{"formula": "OsAl", "sg": "Pm3̄m", "case": "Pd impurity, chemical potentials bounded by the elemental phases or spontaneous vacancy formation, competing compounds not considered", "xc": "RPBE on r²SCAN geometries", "remark": "the same calculation in r2SCAN missed its lab check; this route is in doubt", "equilibrium E_a for Os-vacancy-assisted diffusion from the ground-state site, Os-rich [eV]": 3.92, "Os-rich equilibrium activation enthalpy of diffusion via V_Al, with its most stable site as the zero of energy [eV]": 7.77, "Al-rich equilibrium activation enthalpy of diffusion via V_Os, with its most stable site as the zero of energy [eV]": 3.20, "equilibrium E_a for Al-vacancy-assisted diffusion from the ground-state site, Al-rich [eV]": 9.94}